Calculated properties

Compound, Symmetry, Theory, Result
monoclinic Ga3Mg3Zn, #12, r2SCAN, average net Bader charge per Mg atom 1.54 e; average net Bader charge per Zn atom -0.78 e; average net Bader charge per Ga atom -1.28 e
tetragonal Ir2LaPSn, #129, r2SCAN, average net Bader charge per La atom 1.64 e; average net Bader charge per Ir atom -0.91 e; average net Bader charge per Sn atom 0.44 e; average net Bader charge per P atom -0.28 e
monoclinic DyNaNiO6W, #4, r²SCAN+U, average net Bader charge per Na atom 0.89 e; average net Bader charge per Dy atom 2.22 e; average net Bader charge per Ni atom 1.38 e; average net Bader charge per W atom 3.16 e; average net Bader charge per O atom -1.27 e
monoclinic AsSc3Te, #11, r2SCAN, average net Bader charge per Sc atom 1.23 e; average net Bader charge per As atom -2.10 e; average net Bader charge per Te atom -1.59 e
Y2RhSi2, P4/mbm, r2SCAN, average net Bader charge per Y atom 1.55 e; average net Bader charge per Rh atom -1.21 e; average net Bader charge per Si atom -0.95 e
tetragonal AgMgSc4, #123, r2SCAN, average net Bader charge per Mg atom -0.71 e; average net Bader charge per Ag atom -1.70 e
orthorhombic Sb3SnTi12, #47, r2SCAN, average net Bader charge per Ti atom 0.60 e; average net Bader charge per Sn atom -1.79 e; average net Bader charge per Sb atom -1.80 e
tetragonal KSe4Tl2V, #121, r²SCAN+rVV10, average net Bader charge per K atom 0.82 e; average net Bader charge per Tl atom 0.54 e; average net Bader charge per V atom 1.43 e; average net Bader charge per Se atom -0.83 e